Simulation summary

| crystal | space group | system | method | static permittivity entered in the AMSET transport calculation | effective polar optical phonon energy ħω_po [meV] |
|---|---|---|---|---|---|
| BeSnP2 | I-42d | - | phonons at Γ and the response to a field (r2SCAN+rVV10) | 11.7 | 40 |
| ZrHf2N4 | Cmcm | - | phonons at Γ and the response to a field (r2SCAN) | 59.2 | 64 |
| chalcopyrite AgGaSe2 | I-42d | temperature: 600, bands: hse06, carriers: holes, doping: 19 | phonons at Γ and the response to a field (r2SCAN) | 10.6 | 25 |
| stannite InZn2CuSe4 | - | temperature: 600, bands: hse06, carriers: holes, doping: 19 | phonons at Γ and the response to a field (r2SCAN) | 11.1 | 27 |
| MgCu2GeSe4 | I-42m | - | phonons at Γ and the response to a field (r2SCAN) | 11.6 | 33 |
| Ca3SnSe4 | P4/mmm | - | phonons at Γ and the response to a field (r2SCAN+rVV10) | 101.9 | 20 |
| BeCd4Te5 | I-4 | - | phonons at Γ and the response to a field (r2SCAN+rVV10) | 10.4 | 21 |
| tetragonal WCaO4 | - | - | phonons at Γ and the response to a field (r2SCAN) | 10.3 | 56 |
| ordered Cd0.25Zn0.75O | P-43m | - | phonons at Γ and the response to a field (r2SCAN+rVV10) | 10.1 | 64 |
| LiSiS2 | P2/m | - | phonons at Γ and the response to a field (r2SCAN) | 10.2 | 43 |
| wurtzite-stannite ZnCu2GeS4 | - | - | phonons at Γ and the response to a field (r2SCAN) | 9.8 | 35 |
| Nb2Ni3Se8 | Pbam | - | phonons at Γ and the response to a field (r2SCAN) | 18.1 | 20 |
| pyrite-type CdSe2 | - | temperature: 600, bands: hse06, carriers: holes, doping: 19 | phonons at Γ and the response to a field (r2SCAN+rVV10) | 15.5 | 18 |
| FeB2 | Pnma | - | phonons at Γ and the response to a field (r2SCAN) | 51.3 | 76 |
| Ga4GeAs2Se | I-42m | - | phonons at Γ and the response to a field (r2SCAN+rVV10) | 14.4 | 30 |
| antiperovskite Sr3SbN | - | - | phonons at Γ and the response to a field (r2SCAN+rVV10) | 27.4 | 32 |
| 1T-ZrSe2 | P-3m1 | temperature: 900, bands: hse06, carriers: electrons, doping: 19 | phonons at Γ and the response to a field (r2SCAN+rVV10) | 40.2 | 30 |
| ScSbS3 | P2_1/m | - | phonons at Γ and the response to a field (r2SCAN+rVV10) | 18.5 | 38 |
| Al2Sr3O6 | I4/mmm | - | phonons at Γ and the response to a field (r2SCAN) | 12.3 | 66 |
| Al2Ag2Te3Se | C2 | - | phonons at Γ and the response to a field (r2SCAN+rVV10) | 9.2 | 29 |
| ternary skutterudite Rh2Ge3S3 | - | - | phonons at Γ and the response to a field (r2SCAN) | 19.1 | 30 |
| TlYTe2 | R-3m | temperature: 900, carriers: electrons, doping: 19 | phonons at Γ and the response to a field (r2SCAN+rVV10) | 19.7 | 16 |
| Bi2Sr5O2 | P4/mmm | - | phonons at Γ and the response to a field (r2SCAN+rVV10) | 18.2 | 25 |
| CuPt-type In0.5Ga0.5P | - | - | phonons at Γ and the response to a field (r2SCAN+rVV10) | 12.2 | 44 |